First-principles data

Within r²SCAN, Ba$_3$Bi$_2$O$_6$ [I4/mmm] is found to have an E$_f$ of -2.18 eV atom⁻¹.
Within r²SCAN, Li$_5$Au$_6$Al [P2/m] is found to have an E$_f$ of -0.54 eV atom⁻¹.